amorphous In-Ga-Zn oxide (In:Ga:Zn = 10:1:1), Ga atom (bonded to 5 O; 2.38 Å from the defect) at interstitial H (charge -1; as a hydroxyl; nearest metals Zn at 2.3 Å, Ga at 2.4 Å, In at 2.6 Å, In at 2.6 Å and In at 2.9 Å) by r²SCAN (remark: not checked against measurements; a learned potential made the glass; it may ionize in a larger cell; metals trap two of the electrons, and in HSE06 such forms are almost never as stable as charge +1; includes a lasting rearrangement of the glass; without the cell's charged background, about 0.2 eV higher per unit of positive charge; with the core hole its sign may differ) -> Ga 1s binding energy shift in the initial-state approximation, relative to the Ga mean in the pristine film 0.20 eV, change in the atom's initial-state Ga 1s binding energy on introducing the defect 0.54 eV
low-density a-InGaZnO4 model with ρ = 4.75 g·cm⁻³, Ga atom (bonded to 4 O; 3.95 Å from the defect) at interstitial H (charge -1; as a hydroxyl; nearest metals Ga at 2.4 Å, Zn at 2.5 Å, In at 2.5 Å, Zn at 3.0 Å and In at 3.0 Å) by r²SCAN (remark: not checked against measurements; a learned potential made the glass; it may ionize in a larger cell; metals trap two of the electrons, and in HSE06 such forms are almost never as stable as charge +1; without the cell's charged background, about 0.2 eV higher per unit of positive charge; with the core hole its sign may differ) -> Ga 1s binding energy shift in the initial-state approximation, relative to the Ga mean in the pristine film 0.32 eV, change in the atom's initial-state Ga 1s binding energy on introducing the defect -0.13 eV
amorphous indium gallium oxide with an atomic In:Ga ratio of 1:2, Ga atom (bonded to 4 O; 3.15 Å from the defect) at an O vacancy (charge 0; the missing O was bonded to 1 In and 3 Ga; nearest metals In at 1.8 Å, Ga at 1.9 Å, Ga at 2.3 Å, Ga at 2.3 Å and Ga at 3.2 Å) by r²SCAN (remark: not checked against measurements; a learned potential made the glass; with the core hole its sign may differ) -> Ga 1s binding energy shift in the initial-state approximation, relative to the Ga mean in the pristine film 0.20 eV, change in the atom's initial-state Ga 1s binding energy on introducing the defect -0.24 eV
amorphous In-Ga-Zn oxide (In:Ga:Zn = 2:1:1), Ga atom (neighbours O at 1.83, 1.85, 1.87 and 1.88 Å; nearest metal In at 2.95 Å), defect-free, quenched sample 3 by r²SCAN (remark: not checked against measurements; a learned potential made the glass) -> Ga 1s binding energy shift in the initial-state approximation, relative to the Ga mean in the pristine film 0.47 eV
amorphous indium gallium oxide with an atomic In:Ga ratio of 3:1, Ga atom (bonded to 5 O; 3.83 Å from the defect) at an O vacancy (charge 0; the missing O was bonded to 3 In and 1 Ga; nearest metals Ga at 1.6 Å, In at 1.9 Å, In at 2.4 Å, In at 2.5 Å and In at 3.7 Å) by r²SCAN (remark: not checked against measurements; a learned potential made the glass; with the core hole its sign may differ) -> Ga 1s binding energy shift in the initial-state approximation, relative to the Ga mean in the pristine film 0.10 eV, change in the atom's initial-state Ga 1s binding energy on introducing the defect 0.11 eV
amorphous In-Ga oxide (In:Ga = 1:1), Ga atom (bonded to 4 O; 2.89 Å from the defect) at an O vacancy (charge +2; the missing O was bonded to 1 In and 3 Ga; nearest metals In at 2.0 Å, Ga at 2.3 Å, Ga at 2.5 Å, Ga at 2.6 Å and Ga at 2.9 Å) by r²SCAN (remark: not checked against measurements; a learned potential made the glass; without the cell's charged background, about 0.2 eV higher per unit of positive charge; with the core hole its sign may differ) -> Ga 1s binding energy shift in the initial-state approximation, relative to the Ga mean in the pristine film 0.54 eV, change in the atom's initial-state Ga 1s binding energy on introducing the defect 0.37 eV
a-InGaZnO (In:Ga:Zn = 2:3:1), Ga atom (bonded to 5 O; to 4 O without the defect; 3.61 Å from the defect) at interstitial H (charge +1; as a hydroxyl; nearest metals Ga at 2.4 Å, Ga at 2.5 Å, Ga at 2.8 Å, Ga at 2.8 Å and In at 3.2 Å) by r²SCAN (remark: not checked against measurements; a learned potential made the glass; without the cell's charged background, about 0.2 eV higher per unit of positive charge; with the core hole its sign may differ) -> Ga 1s binding energy shift in the initial-state approximation, relative to the Ga mean in the pristine film 0.17 eV, change in the atom's initial-state Ga 1s binding energy on introducing the defect 0.04 eV
a-InGaZnO (In:Ga:Zn = 1:3:6), Ga atom (bonded to 4 O; 3.27 Å from the defect) at interstitial H (charge -1; as H on metal; nearest metals Ga at 1.6 Å, Zn at 2.1 Å, In at 2.7 Å, Zn at 3.2 Å and Ga at 3.3 Å) by r²SCAN (remark: not checked against measurements; a learned potential made the glass; usually not the lowest form at this charge; includes a lasting rearrangement of the glass; without the cell's charged background, about 0.2 eV higher per unit of positive charge; with the core hole its sign may differ) -> Ga 1s binding energy shift in the initial-state approximation, relative to the Ga mean in the pristine film -0.15 eV, change in the atom's initial-state Ga 1s binding energy on introducing the defect -0.01 eV